Computed values

hexagonal W5Mo2N7 in P-6m2 was studied in DFT-r2SCAN, where its volume equals 10.2 Å³ per atom.
Within DFT-r2SCAN, SiO2 in Cc (-3.6% uniaxial strain along [010]) is found to have an electron effective mass of 0.54 electron masses. As measured, SiO2 (amorphous) has an electron mass of 0.5 m_e (film, tunnelling effective mass, thermally grown thin oxide, Fowler-Nordheim tunnelling).
hexagonal ZrTaAlC in P6_3mc was studied in DFT-PBEsol, where its density of states within about 0.4 eV of the Fermi level equals 0.333 states/eV per atom.
orthorhombic Zr2NbCN2 in Immm was studied in DFT-PBEsol, where its density of states within about 0.2 eV of the Fermi level equals 0.335 states/eV per atom.
Within DFT-PBEsol, orthorhombic Sn2CSi5 in Cmm2 is found to have a formation energy of 0.34 eV per atom.
monoclinic Ni3Sn4 in C2/m (ε_[010] = +0.5%, uniaxial) was studied in DFT (LDA), where its density of states within about 0.2 eV of the Fermi level equals 0.457 states/eV per atom.
Within DFT-PBEsol, trigonal ordered Ga0.5Al0.5N in P3m1 is found to have a static dielectric constant of 9.5.
Within PBE+D3(BJ), InGa5Al2S8 in P3m1 is found to have a formation energy of -0.75 eV per atom.
Within DFT-PBE, tetragonal SrCaZr2O6 in P4/mmm is found to have a volume of 14.4 Å³ per atom.
Pt7Cu in Fm-3m was studied in DFT-PBEsol, where its Poisson's ratio (Hill average) equals 0.353, its longitudinal speed of sound in a polycrystal equals 4.410 km/s, its transverse speed of sound in a polycrystal equals 2.101 km/s and its elastic Debye temperature equals 287.7 K.
trigonal ordered In0.25Ga0.75Te in P3m1 ((0001) in-plane biaxial strain of +0.8%) was studied in PBE+D3(BJ) (remark: doubtful: the gap is so narrow that the bands may be crossed or inverted), where its calculated band gap equals 0.10 eV.
Within DFT-HSE06, trigonal BaSr2Ti3O9 in P-3m1 ((11-20) in-plane biaxial strain of +2%) is found to have a calculated smallest direct gap of 3.347 eV.
BeZnO2 in P3m1 (-1.5% biaxial strain in the (0001) plane) was studied in DFT-PBE, where its energy relative to the unstrained cell equals 3.705 meV/atom and its mean in-plane stress, positive in tension equals -4.136 GPa.
Within PET-OMat-S (machine-learned potential), tetragonal Mn3FeNi4 in P4/mmm is found to have a shear modulus (Hill average) of 55.53 GPa, a Young's modulus (Hill average) of 147.7 GPa, an elastic constant C11 of 213.0 GPa, an elastic constant C12 of 68.97 GPa, an elastic constant C13 of 148.3 GPa and an elastic constant C33 of 198.9 GPa.
Within DFT-PBE, hexagonal Ti2Mn3Si in P6_3/mmc is found to have a largest spin moment on one atom of 0.010 μB.
Within DFT-r2SCAN, rhombohedral GaAl6N7 in R3m ((0001) in-plane biaxial strain of +1%, no out-of-plane cell relaxation) is found to have a calculated smallest direct gap of 3.714 eV.
cubic Cs2MoNaF6 in Fm-3m ((111) in-plane biaxial strain of -2.4%) was studied in DFT-PBE, where its volume equals 17.7 Å³ per atom.
orthorhombic WGeSi in Pmc2_1 was studied in DFT-PBE (remark: doubtful: it includes the strain energy of another functional's geometry), where its formation energy equals -0.12 eV per atom.
Within HSE06@PBE, a sheet of CaSnO2 is found to have a calculated band gap of 2.64 eV.
Within DFT (LDA), BaSrRu2O6 in Fm-3m (-1% biaxial strain in the (111) plane) is found to have a magnetic moment of 0.20 μB per atom.
Within PBE+D3, Mg2AsCl in R3m (-1.5% biaxial strain in the (0001) plane) is found to have a calculated band gap of 0.00 eV.
monoclinic ordered Hf0.5Zr0.5Cl4 in P2 was studied in DFT (LDA), where its formation energy equals -2.18 eV per atom.
orthorhombic Ag6AlPb in Pmm2 was studied in r2SCAN+rVV10, where its density of states within about 0.2 eV of the Fermi level equals 0.269 states/eV per atom.
Within PET-OMat-S (machine-learned potential), MnFePdNi5 in Amm2 (+1.5% biaxial strain in the (001) plane) is found to have a volume of 12.0 Å³ per atom.